Simulation summary

Crystal, Space group, Case, Theory, Result
CaYNi2As2, P-3m1, -, PBEsol+DMFT, largest lasting moment of a d shell in the paramagnet 0.055 μB; largest instantaneous moment of a d shell 0.944 μB
MnPtCuAl(1 1 0), F-43m, 6.4-Å-thick slab, PBEsol+DMFT, largest lasting moment of a d shell in the paramagnet 3.873 μB; largest instantaneous moment of a d shell 3.960 μB
TlNiO3, Pnma, -, PBEsol+DMFT, largest lasting moment of a d shell in the paramagnet 0.659 μB; largest instantaneous moment of a d shell 1.388 μB; mass enhancement of the quasiparticles 2.686
YMnFeGe2, -, "(100) slab, ca. 8 Å thick, outermost manganese exchanged for chromium", PBEsol+DMFT, largest lasting moment of a d shell in the paramagnet 3.617 μB; largest instantaneous moment of a d shell 3.829 μB